1. Ca3MgIn [Cmcm]: DFT-PBEsol bulk modulus 28 GPa
2. tetragonal Pt5Cu [P4/mmm, No. 123]: DFT (r2SCAN) density of states within about 0.2 eV of the Fermi level 1.475 states/eV per atom
3. LaZrSbO6 [P312], (11-20) surface, 10.8 Å film: hybrid DFT (HSE06) surface energy 1.20 J/m²
4. monoclinic CsH2N [P21/m, No. 11], (110) facet, d_slab = 9.6 Å: DFT-PBEsol ionization potential 2.81 eV
5. InSb-IV [Cmcm]: HISS density of states within about 0.4 eV of the Fermi level 0.256 states/eV per atom
6. HfPo [P63/mmc], (11-20) surface, 7.4 Å film: DFT (r2SCAN) mean distance to the nearest neighbour 2.873 Å, distance between the film's outermost nuclei 6.296 Å, shortest distance between two atoms 2.791 Å
7. tetragonal iron trigallide [P42/mnm, No. 136], Re substituting for Ga (ReGa) (3-fold site), site fraction 1/24: DFT-PBEsol lattice constant a 6.163 Å, lattice constant c 6.471 Å, mean distance from the doped site to its 3 nearest neighbours 2.444 Å, change in volume per atom -0.237 %
8. tetragonal K5CoSeO2 [P4/mmm, No. 123], neutral O vacancy defect (VO), 36-atom supercell, referenced to the pure elements: DFT (r2SCAN) formation energy 6.09 eV
9. Ti5Mn4Co [P4/mmm], neutral Ti vacancy (site 2 of 3), 40-atom cell: DFT (r2SCAN) (remark: doubtful) density of states within about 0.4 eV of the Fermi level 0.848 states/eV per atom, spin polarisation near the Fermi level -43.19 %, net spin moment of the cell 19.21 μB, largest spin moment on one atom 2.826 μB
10. 1T-platinum diselenide [P-3m1, No. 164], neutral N in an interstitial position (N_i), 27-atom host supercell: OFR2 density of states within about 0.4 eV of the Fermi level 0.227 states/eV per atom
11. tetragonal Mg6YTi [P4/mmm, No. 123], neutral Y antisite on the Mg site (YMg) (site 2 of 2), 32-atom supercell, referenced to the pure elements: DFT (r2SCAN) formation energy 0.27 eV
12. tetragonal TiTa4Nb5 [P4/mmm, No. 123]: DFT (r2SCAN) lattice constant a 3.297 Å, lattice constant c 16.51 Å, density 11.44 g/cm³, mean distance to the nearest neighbour 2.851 Å, shortest distance between two atoms 2.837 Å
13. orthorhombic CaAgBi [Pnma, No. 62]: DFT (r2SCAN) formation energy -0.64 eV per atom
14. α-zirconium monosilicide, (110) facet, d_slab = 9.9 Å: HSE03 density of states within about 0.2 eV of the Fermi level 0.327 states/eV per atom
15. trigonal TaNbW4 [P-3m1, No. 164], Ti substituting for Ta (TiTa), site fraction 1/6: DFT-PBEsol substitution energy 0.03 eV
16. monoclinic Pt3SnSeS7 [Cm, No. 8], neutral S vacancy defect (VS) (site 4 of 7), 24-atom supercell, referenced to the pure elements: rVV10 (remark: doubtful: it relaxed to a cell whose proportions differ from the given one's by over 8%) formation energy 2.09 eV